First-principles data

[r2SCAN+rVV10] AbA/CaC/AbA-stacked 3-layer WS₂, sites lettered from the bottom, anions in capitals: interlayer distance between the facing atomic planes of layers 1 and 2 from the bottom = 3.131 Å, interlayer distance between the facing atomic planes of layers 2 and 3 from the bottom = 3.131 Å
[DFT (LDA)] a 3-layer stack of WSe2 in AbA BcB CaC stacking, sites lettered from the bottom, anions in capitals (remark: not checked against measurements): interlayer distance between the facing atomic planes of layers 1 and 2 from the bottom = 3.080 Å, interlayer distance between the facing atomic planes of layers 2 and 3 from the bottom = 3.081 Å
[rev-vdW-DF2] 5-layer stack of BN in Ab Ca Ab Bc Ca stacking, sites lettered from the bottom, anions in capitals (remark: not checked against measurements): interlayer distance between the facing atomic planes of layers 1 and 2 from the bottom = 3.269 Å, interlayer distance between the facing atomic planes of layers 2 and 3 from the bottom = 3.259 Å, interlayer distance between the facing atomic planes of layers 3 and 4 from the bottom = 3.261 Å, interlayer distance between the facing atomic planes of layers 4 and 5 from the bottom = 3.272 Å